Ca/Nb co-substituted wurtzite GaN with cation-site fractions of 25% Ca and 12.5% Nb, unstressed, one Ga30Ca12Nb6N48 SQS, uniform polarity inversion across the flat-layer hexagonal state; r²SCAN+rVV10; mean anion shift relative to the cation sublattice 1.262 Å; effective charge of an anion over its travel -3.04 e
ZrSSe/SnSe2 van der Waals bilayer midway between AbC AcB and AbC BaC stacking, upper ZrSSe layer with S facing SnSe2, Se facing vacuum and Zr in between, registry given bottom first, anions in caps, strained to a shared lattice constant a; optB86b-vdW (remark: not checked against measurements; sensitive to the choice of valence shells); total energy relative to the AbC AcB stacking 6.80 meV per unit cell; perpendicular distance between facing atomic planes of neighbouring layers 3.118 Å
As_Al defect near the Al2O3/In0.5Ga0.5As(001) interface with cation termination, 3.2 Å into the amorphous Al2O3 from interface 1, the upper cation-terminated (001) face of In0.5Ga0.5As against Al2O3, at a site bonded to 4 O; HSE06 (remark: one site in one model; one charge is only metastable; this method missed its lab check; includes rebonding); mass-weighted displacement ΔQ between charge states +2 and +1 11.1 amu^½ Å
Zn diffusion along the Cu(111)/Al-terminated α-Al2O3(0001) coincidence interface, lattices matched 13:4 by surface cells, in-plane rotation 13.9°, Al2O3 lattice strained to fit by -4.2% and -4.2%; r²SCAN (remark: this method missed its lab check; an idealized interface; metastable, as the host can rebuild around the defect; the cell's two interfaces act on each other across the thin layer); migration energy of the substitutional zinc–copper vacancy complex along [-101] 1.45 eV; migration energy of the substitutional zinc–copper vacancy complex along [1-21] 1.45 eV; Zn interstitial/interstitialcy migration energy, [-101] direction 0.86 eV; Zn interstitial/interstitialcy migration energy, [1-21] direction 0.86 eV
the aqueous oxidation of the Si-Si bond of SiH3-SiH3 (a cluster model of silicon) by H2O2, 6 further explicit waters, etchant at 1 mol/L, multistep oxidation; B3LYP-D4/C-PCM (remark: this method missed its lab check); rise in G at 25 °C evaluated between the same two points as the ωB97M-V barrier 119.3 kJ/mol
beta-gallium(III) oxide [C2/m], complex formed by an O self-interstitial and a H interstitial, total spin moment of 1 μB in the +2 charge state and 0 μB in the +1 charge state; HISS + one-dimensional multiphonon theory with HSE06 coupling (remark: the pair isn't bound at some charges; other routes probably dominate; such values missed their lab check badly, and real capture can be far faster); direct MPE electron capture cross section at 300 K (initial charge +2) 6.1e-22 cm²
rutile GeO2 (P42/mnm) with F on 3.12% of the O sites (2.2×10²¹ cm⁻³), periodic array of neutral dopants, at the undoped r2SCAN lattice, no spin-orbit coupling; TASK on r²SCAN geometries (remark: not checked against measurements); electron–dopant scattering potential (rms matrix element × cell volume) for states 0.90 Å⁻¹ apart and 1.89 eV from the band edge 32 eV Å³
amorphous In-Zn oxide (In:Zn = 5:1), O atom (bonded to 3 In and 1 Zn; 2.76 Å from the defect) at interstitial H (charge -1; as a hydroxyl; nearest metals In at 2.6 Å, In at 2.8 Å, In at 2.8 Å, In at 2.8 Å and In at 2.8 Å); HSE06 on r²SCAN geometries (remark: such values missed their lab check; a learned potential made the glass; it may ionize in a larger cell; metals trap two of the electrons, and in HSE06 such forms are almost never as stable as charge +1; includes a lasting rearrangement of the glass); ¹⁷O quadrupole coupling constant (C_Q) -2.46 MHz
gas-phase oxidative-addition pathway from RhCl(CO) + H2S to RhH(SH)Cl(CO); transition-state theory with Eckart tunneling on PW6B95-D3(BJ)//ωB97X-D3(BJ) (remark: the same calculation in ωB97M-V missed its lab check on rates; in ωB97M-V at 300 °C it's limited by collisions, so only an upper bound; needs a change of spin, so may be far slower; another path, which needs no crossing of spins, may set the rate; overstated, as the saddle lies below the reactants; may be far slower at low pressure); base-10 logarithm of the bimolecular rate constant in cm³ molecule⁻¹ s⁻¹ for the singlet path at 100 °C in the high-pressure limit -9.4; base-10 logarithm of the bimolecular rate constant in cm³ molecule⁻¹ s⁻¹ for the singlet path at 200 °C in the high-pressure limit -9.3; base-10 logarithm of the bimolecular rate constant in cm³ molecule⁻¹ s⁻¹ for the singlet path at 300 °C in the high-pressure limit -9.3; base-10 logarithm of the bimolecular rate constant in cm³ molecule⁻¹ s⁻¹ for the singlet path at 400 °C in the high-pressure limit -9.3
wurtzite zinc(II) oxide [P6_3mc], complex formed by the Zn vacancy and an Ag substitutional on Zn, charge 0, spin 1/2, about Cs symmetry, nucleus: Ag with 4 O at 1.89 to 2.29 Å, part of the defect, 4.58 Å from the atom with the most spin; r²SCAN on HSE06 geometries; atomic spin population (Voronoi partitioning) 0.000 electrons
reaction Co(acac)2(g) + Si2H6(g) → CoSi2(s) + 6/5 CH2CCCCH2(g) + 4 CO(g) + 38/5 H2(g), acac: acetylacetonate; RPBE//rev-vdW-DF2 (remark: this method missed its lab check, putting depositions too far uphill); electronic energy of reaction 7.74 eV; Gibbs reaction energy at 200 °C, all gases at 1 bar each -0.81 eV; Gibbs reaction energy at 300 °C, all gases at 1 bar each -2.28 eV; Gibbs reaction energy at 400 °C, all gases at 1 bar each -3.76 eV
cubic yttria, O self-interstitial, total spin moment of 0 μB in the 0 charge state and 1 μB in the -1 charge state, with a metastable structure in the 0 charge state; DD-r²SCAN (remark: a lower electronic state was found; one charge is never the lowest (negative U); from an extrapolated curve; such values missed their lab check); structural relaxation energy of the q = -1 state from the atomic positions of the q = 0 state 4.92 eV
solid Zr(C6H10NO)2(NEt2)2 (C6H10NO has SMILES CN=C(C)C=C(C)[O-]), C2/c phase, molecular solid, 2 formula units in each primitive cell; rev-vdW-DF2 (remark: this method missed its lab check on differences between like compounds; probably too high, as the crystal has no thermal expansion or disorder); ΔS_sub(298 K, 1 bar) 264 J/(mol K)
cubic boron arsenide [F-43m], Hf substitutional on B, relaxed off-site Hf, interstitial–vacancy-like configuration, defect charge -1, excluding scattering by free electrons and holes; HSE06 (partly with r²SCAN force constants) + T-matrix and Boltzmann transport (remark: the same calculation in r2SCAN missed its lab check on dopants that give free carriers; may not be converged in the phonon mesh; rough, as its electronic state depends on the k-points; rough, as a distortion around the defect is nearly unstable); κL at 300 K with 1 × 10¹⁷ defects/cm³ 1510 W m-1 K-1; lattice thermal conductivity κL (300 K, 1e18 defects/cm³) 930 W m-1 K-1; κL at 300 K with 1 × 10¹⁹ defects/cm³ 241 W m-1 K-1; phononic thermal conductivity at 300 K with 1 × 10²⁰ defects per cubic centimeter 51.6 W m-1 K-1
anatase TiO2(001) hydroxylated to 4.7 terminal OH groups/nm², surface Ti atom (bonded to 6 O; 1.5 Å below the adsorbate-free surface's top heavy atom) beside intact adsorbed Si(nPr)Cl3, θ = 0.78 nm⁻²; r²SCAN ΔSCF on r²SCAN+rVV10 geometries (remark: its lab check passed, but had no case like this; the real surface's full reconstruction is left out; less sure, as electrons probably drifted into a level that the hole pulls down; less sure for a transition metal in a compound); EB(Ti 2p3/2) − EB(substrate Ti 2p3/2) -0.17 eV; screening component of the substrate-referenced titanium 2p3/2 binding-energy shift 0.24 eV
α-cristobalite SiO2(101) with 4.9 Q3 silanols (single Si-OH) per nm², reaction O-H* + SbBr3 → O-SbBr2* + HBr (first ligand exchange), 1.63 nm² slab cell; transition-state theory on HSE06-D3(BJ)//r²SCAN+rVV10 (remark: r2SCAN+rVV10 missed its lab check on barriers; a higher saddle may lie on the way; the products lie above the transition state); log10(rate/s⁻¹) per free site from the gas at 1 Torr, 100 °C 1.0; log10(rate/s⁻¹) per free site from the gas at 1 Torr, 200 °C 0.8; log10(rate/s⁻¹) per free site from the gas at 1 Torr, 300 °C 0.7; log10(rate/s⁻¹) per free site from the gas at 1 Torr, 400 °C 0.6; log10(k/s⁻¹) from the adsorbed state at 100 °C 2.1; log10(k/s⁻¹) from the adsorbed state at 200 °C 4.2
WCl6(ads) → WCl5(ads) + Cl(ads) on Si-terminated tetragonal WSi2(112), CH3-precovered at 4.8 nm⁻², simulation cell of 1.24 nm² in the surface plane; harmonic transition-state theory on optB88-vdW//rev-vdW-DF2 (remark: the same calculation in rev-vdW-DF2 missed its lab check on clean surfaces' barriers; includes a transfer of charge that depends on the cell, and is probably overstated; the barrier may be too high, as the path starts above the reactants' lowest state; the layer rearranges into a higher form than its reference, and a lower one may exist); 200 °C forward rate constant, log10(k/s⁻¹) 5.9; 300 °C forward rate constant, log10(k/s⁻¹) 7.1; 400 °C forward rate constant, log10(k/s⁻¹) 7.9
the reaction Mo(CH2CHCH2)Cp(CO)2* → MoCp(CO)2* + CH2CHCH2* on Mo(110) precovered with 11.4 O per nm², 1.75 nm² cell; r²SCAN+rVV10//rev-vdW-DF2 (remark: the same calculation in rev-vdW-DF2 missed its lab check on clean surfaces' barriers; the layer has a lower arrangement that the search missed; the layer rearranges into a higher form than its reference, and a lower one may exist); transition-state energy relative to the gas-phase reactant -1.80 eV
SiO2 on Si(111), Si atom (bonded to 4 O at 1.59 to 1.75 Å; 2.3 Å from the defect's centre; 1.8 Å into the amorphous SiO2 from the interface) at interstitial H (charge +1; 1.4 Å into the amorphous SiO2 from the interface) in a stack; HSE06 (remark: one small model of the interface); q_Si (IAO, ground state) 1.84 e
β-Si3N4(0001) with 6.0 NH2 and 6.0 NH per nm², etch step (*N)2(*NH)SiF + HF(g) → (*N)2SiF2···*NH2 (HF adding across the Si-N back bond (to *NH), with a neighbouring group of the surface as the proton's relay), 1.50 nm² cell; r²SCAN+rVV10 (remark: other bonds change too); ZPE correction to Ea (from the adsorbed state) 0.00 eV; zero-point correction to the apparent activation barrier, measured from the separated reactants 0.05 eV; difference in zero-point vibrational energy between the product and the separated reactants 0.15 eV
2H-aluminum nitride, vanadium substitutional on Al, charge +1, spin 1/2, about Cs symmetry, nucleus: Al with 4 N at 1.87 to 1.93 Å, 3.07 Å from the atom with the most spin, mean of 2 alike; HSE06 (remark: sensitive to the k-mesh); e²qQ/h of ²⁷Al 5.95 MHz; quadrupole asymmetry parameter 0.22; atomic spin population (Voronoi partitioning) 0.004 electrons; Ns↑ − Ns↓ in the atom's PAW sphere 0.002 electrons; net p-electron spin within the atom's projector augmented-wave sphere 0.002 electrons
bare cubic TaN(100), distorted, surface Ta atom (bonded to 5 N, and to 2 C of the adsorbate; 0.7 Å below the adsorbate-free surface's top heavy atom) beside intact adsorbed CoCp2, coverage 0.65 per nm²; r²SCAN+rVV10 (remark: the thin slab distorts; the surface is metastable, as it has a lower form; partly dissociated, with a bond stretched by over 18%); smallest bond length d(Ta–N) 2.20 Å; largest bond length d(Ta–N) 2.25 Å; shortest Ta–C bond length to the adsorbate 2.72 Å; d_max(Ta–C) to the adsorbate 2.74 Å
HfZrO4 (HZO) [Pc], complex formed by a Ti substitutional on Hf and an Al substitutional on Zr, polar orthorhombic phase, Hf and Zr in alternate (001) planes, charge 0, spin 1/2, about C1 symmetry, nucleus: Al with 6 O at 1.92 to 1.98 Å, part of the defect, 1.97 Å from the atom with the most spin; r²SCAN on HSE06 geometries (remark: a lower, rearranged state exists); e²qQ/h of ²⁷Al 3.10 MHz; atomic spin population (Voronoi partitioning) -0.009 electrons
gaseous Al(NEtMe)3, name: tris(ethylmethylamido)aluminium; binary-encounter-Bethe (BEB) theory on G0W0 levels//ωB97X-D3(BJ) (remark: not checked against measurements); peak position of the electron-impact ionization cross section 72 eV
reaction 2 Ni(iPr-amd)2(g) + 6 Al(CH3)2Cl(g) → Ni2Al3(s) + 3 Al(CH3)Cl2(g) + 2 HiPr-amd(g) + 2 CH3CHCH2(g) + 2 CH3CCH(g) + 2 CH3CN(g) + 7/2 C2H2(g) + 2 HCN(g) + 12 H2(g), HiPr-amd: N,N'-diisopropylacetamidine, iPr-amd: N,N'-diisopropylacetamidinate; ωB97M-V with measured sublimation enthalpies and rev-vdW-DF2's formation energy of the solid (remark: this method missed its lab check); ΔrH(298 K) 16.78 eV
aqueous conversion of [Sr(C10H12N2O8)(H2O)3]²⁻ (tricapped trigonal prismatic, singlet, ligand bound by 2 amine N and 4 carboxyl O) to [Sr(C10H12N2O8)(H2O)2]²⁻ (dodecahedral, singlet, ligand bound by 2 amine N and 4 carboxyl O), balanced by liquid water; ligand, in any protonation state: ethylenediaminetetraacetate; ωB97M-V/SMD//B3LYP-D4 with no outer waters (remark: not checked against measurements); standard Gibbs free energy change at 25 °C -16.5 kJ/mol
Ge-for-Ga substitution at a Ga dangling bond with three N back-bonds near the interface of Si3N4 on polar Al0.25Ga0.75N surfaces, 0.6 Å from interface 1 on the Al0.25Ga0.75N side, metal-face Al0.25Ga0.75N(0001) in contact with Si3N4; TASK (remark: one site in one model; shallow levels aren't counted); charge state with minimum formation energy at the Al0.25Ga0.75N VBM 2 e; charge state with the lowest formation energy for EF at the CBM of Al0.25Ga0.75N 0.00 e
3R-molybdenum disulphide [R3m], Pd interstitial, under the most favourable growth conditions for the dopant, Δμ_Pd = -0.01 eV relative to the elemental phase; r²SCAN+rVV10 with HSE06 band edges (remark: a lower state may be missing; the defect may not keep this charge in a larger cell; not checked against measurements); formation energy in the +2 charge state with the Fermi level at the valence band maximum 1.92 eV
first transition state in the aqueous cleavage of the B-N bond of B(NH2)2-NHB(NH2)2 (a cluster model of boron nitride) by water, 3 further explicit waters, in pure water, associative path; at this point: B-O forms; ωB97M-V/SMD//B3LYP-D4; WBI of the B–N bond to the leaving group 1.04; IAO atomic charge at the B centre 0.76 e; net atomic charge of the leaving N from IAO population analysis -0.83 e; Wiberg bond order of the B–O bond being formed 0.19
H3O⁺-mediated Si–N hydrolysis in the SiN_x cluster model Si(NH2)2(OH)-NHSiH3 in aqueous acid, associative path, 1 extra explicit water, 1 M etchant; r²SCAN-D4/SMD//B3LYP-D4 (remark: this method missed its lab check; probably overstates the barrier, as another protonated group would leave first; with so few waters the barrier may be far off; ωB97M-V's Si-N barriers are far below those from measured etch rates); activation free energy at 25 °C (largest rise from the reactants or any earlier minimum) 83.6 kJ/mol; decadic logarithm of the Eyring–Polanyi rate per bond in s⁻¹ at 25 °C with etchant at 1 mol dm⁻³ -1.8
RuAl (ruthenium aluminide) [Pm-3m], Bi diffusion by exchange with a vacancy, substitutional on the Ru site, paired with V_Ru; optB86b-vdW on r²SCAN geometries (remark: the same calculation in r2SCAN missed its lab check; may not be converged with the cell's size; an upper bound); Ea for diffusion at constant cv 2.09 eV
HF-induced splitting of SiF3-N(CH3)SiH3 (SiCN model cluster) at its Si–N bond under aqueous conditions, associative attack at 1 molar etchant, with 3 more water molecules included explicitly; LC-ωPBE-D3(BJ)/SMD//B3LYP-D4 (remark: this method missed its lab check; ωB97M-V's Si-N barriers are far below those from measured etch rates); activation free energy at 25 °C (largest rise from the reactants or any earlier minimum) 49.3 kJ/mol; decadic logarithm of the Eyring–Polanyi rate per bond in s⁻¹ at 25 °C with etchant at 1 mol dm⁻³ 4.2